Calculated properties

## unsupported (001) nanosheet comprising 8 cationic layers of orthorhombic Pca21-ZrO$_2$, polar along c, unpassivated, lateral cell optimized, areas and face polarities as cut
PBEsol on r²SCAN+rVV10 geometries results
remark: not checked against measurements; the film left that phase as it relaxed, and what it became depends on the search
excess energy per surface area (mean of both faces, relative to the crystal): 1.160 J/m²
energy relative to the bulk monoclinic (P21/c) phase: 293.9 meV per cation
vacuum level at the polarization's positive face minus that at its negative face: 0.00 eV

## freestanding (0001)-oriented film of wurtzite ZnO (P63mc, 2 cation layers thick), 2×2 cell, with 1 × (O²⁻ added on the positive face and O²⁻ taken off on the negative face) per 36 Å² cell, faces named by its polarization as cut
PBEsol on r²SCAN+rVV10 geometries results
remark: not checked against measurements; the film left that phase as it relaxed, and what it became depends on the search; the phase may yet survive in DFT
excess energy per surface area (mean of both faces, relative to the crystal): 0.689 J/m²
energy relative to the bulk wurtzite (P63mc) phase: 388.9 meV per cation
vacuum level at the polarization's positive face minus that at its negative face: 0.00 eV

## a free-standing (001) film of 2 cation layers cut from tetragonal (P42/nmc) Hf0.5Zr0.5O2, indexed on a 3.6 × 3.6 × 5.2 Å cell, Hf and Zr in alternate planes, with 2 × (O replaced by 2 F) on each face per 26 Å² cell
LDA on r²SCAN+rVV10 geometries results
remark: not checked against measurements; the film left that phase as it relaxed, and what it became depends on the search
excess energy per surface area (mean of both faces, relative to the crystal and free HF and H2O at 0 K): -1.454 J/m²
energy relative to the bulk monoclinic (P21/c) phase and free HF and H2O at 0 K: -1078.7 meV per cation
magnitude of the difference between its faces' vacuum levels: 0.00 eV

## free-standing (100)-cut membrane of rutile-structured GeO$_2$ (P42/mnm) comprising 2 cationic layers, adsorbate-free
r²SCAN on r²SCAN+rVV10 geometries results
remark: not checked against measurements; the film left that phase as it relaxed, and what it became depends on the search
excess energy per surface area (mean of both faces, relative to the crystal): 0.763 J/m²
energy relative to the bulk rutile (P42/mnm) phase: 602.8 meV per cation
magnitude of the difference between its faces' vacuum levels: 0.00 eV